First-principles data

According to optB88-vdW on rev-vdW-DF2 geometries, an ordered monolayer of the alkyne C10H18 (Si-H* + R-C≡CH → Si-CH=CHR*, R = octyl) on H/Si(110) (1 ML, on-top sites) (4.79 molecules per nm², 2 per cell) (remark: this kind of calculation missed its lab check; such changes were mostly too negative) has a vacuum level shift ΔE_vac on coating, excluding band bending of -1.08 eV.
According to r2SCAN+rVV10, a free-standing (001) film of 6 cation layers cut from monoclinic (P21/c) Hf0.5Zr0.5O2 (Hf and Zr in alternate planes, 2×1 cell, bare, doped with 1 La for Hf and 1 F for O per 53 Å² cell, dopants in the second cation layer at the face with the lower vacuum level before doping) (remark: not checked against measurements) has a dopant-induced mean bond-vector change of cation layer 1 (layers counted from the face with the higher vacuum level prior to doping) of 0.02 Å, a dopant-induced mean bond-vector change of cation layer 2 (layers counted from the face with the higher vacuum level prior to doping) of 0.03 Å, a dopant-induced mean bond-vector change of cation layer 3 (layers counted from the face with the higher vacuum level prior to doping) of 0.07 Å, a dopant-induced mean bond-vector change of cation layer 4 (layers counted from the face with the higher vacuum level prior to doping) of 0.14 Å, a dopant-induced mean bond-vector change of cation layer 5 (layers counted from the face with the higher vacuum level prior to doping) of 0.34 Å and a dopant-induced mean bond-vector change of cation layer 6 (layers counted from the face with the higher vacuum level prior to doping) of 0.64 Å.